{"compound": "the gas-phase dissociative ionization e⁻ + P(NEtMe)2(OH) → P(NEtMe)(OH) + NEtMe⁺ (rearranged) + 2 e⁻", "method": "r2SCAN-D4//ωB97X-D3(BJ)", "remark": "not checked against measurements", "thermochemical onset at 0 K [eV]": 8.08}
{"compound": "gas-phase dissociative electron attachment e⁻ + GeMe3(NiPr2) → GeMe3⁻ + NiPr2", "method": "B2GP-PLYP-D3(BJ)//ωB97X-D3(BJ)", "remark": "not checked against measurements", "thermochemical onset at 0 K [eV]": 2.02}
{"compound": "gas-phase dissociative ionization e⁻ + GaMe3(py) → GaMe2(py)⁺ + CH3 + 2 e⁻", "system": "py: pyridine", "method": "ωB97M-V//ωB97X-D3(BJ)", "remark": "not checked against measurements", "thermochemical onset at 0 K [eV]": 7.81}
{"compound": "loss of neutral Me-amd from Pt(OH)(Me-amd) by dissociative electron attachment in the gas phase, forming Pt(OH)⁻", "system": "Me-amd: N,N'-dimethylacetamidinato", "method": "B2GP-PLYP-D3(BJ)//ωB97X-D3(BJ)", "remark": "not checked against measurements", "thermochemical onset at 0 K [eV]": 2.23}
{"compound": "the gas-phase dissociative ionization e⁻ + TeH(hmds) → TeH + hmds⁺ (rearranged) + 2 e⁻", "system": "hmds: bis(trimethylsilyl)amido", "method": "B2GP-PLYP-D3(BJ)//ωB97X-D3(BJ)", "remark": "not checked against measurements", "thermochemical onset at 0 K [eV]": 7.94}
{"compound": "gas-phase ion-pair formation e⁻ + Se(NMe2) → Se⁻ + NMe2⁺ (rearranged) + e⁻", "method": "CCSD(T)//ωB97X-D3(BJ)", "remark": "not checked against measurements", "thermochemical onset at 0 K [eV]": 6.23}
{"compound": "gas-phase dissociative ionization e⁻ + Cr(CO)5(SMe2) → Cr(CO)4(SMe2)⁺ + CO + 2 e⁻", "method": "r2SCAN-D4//ωB97X-D3(BJ)", "remark": "not checked against measurements; the double hybrid and the other functionals disagree; a ground state's spin is unsure", "thermochemical onset at 0 K [eV]": 9.03}
{"compound": "the gas-phase ion-pair formation e⁻ + ZrH(vinyl)3 → Zr(vinyl)3⁺ (rearranged) + H⁻ + e⁻", "method": "r2SCAN-D4//ωB97X-D3(BJ)", "remark": "not checked against measurements", "thermochemical onset at 0 K [eV]": 7.76}